DFT results

rhombohedral Bi<sub>2</sub>PbS<sub>4</sub> (space group #166) by r²SCAN → density 6.56 g/cm³, energy above competing phases 20 meV/atom, cohesive energy 3.22 eV/atom; vs measured: Bi2PbS4 (galenobismutite, Pnma): density 7.04 g/cm³
antiperovskite Ca3BiN (space group Pm-3m) by HSE → calculated band gap 1.05 eV
double perovskite Cl<sub>6</sub>Cs<sub>2</sub>KSc by r2SCAN+rVV10 → density-of-states mass of the electrons 10.72 mₑ, electron mass in the lightest direction 3.44 mₑ, electron mass in the heaviest direction 3.44 mₑ, electrons' distance to the next band at their edge 0.29 eV, density-of-states mass of the holes 10.43 mₑ, hole mass in the lightest direction 3.00 mₑ
tetragonal BaNiSbSn<sub>2</sub> (space group #107) by r²SCAN → phonon-limited resistivity at 300 K 19.4 μΩ cm